First-principles data

r2SCAN meta-GGA gives an O atom (bonded to 3 In and 1 Ga; 3.09 Å from the defect) at interstitial H (charge -1; as a hydroxyl; nearest metals In at 2.5 Å, In at 2.5 Å, In at 2.8 Å, Zn at 2.8 Å and In at 3.0 Å) in amorphous InGaZnO4 (cooled at 270 K/ps) (remark: such values missed their lab check; a learned potential made the glass; metals trap two of the electrons, and in HSE06 such forms are almost never as stable as charge +1) a quadrupole coupling C_Q of ¹⁷O of -3.13 MHz and a field-gradient asymmetry η of 0.09.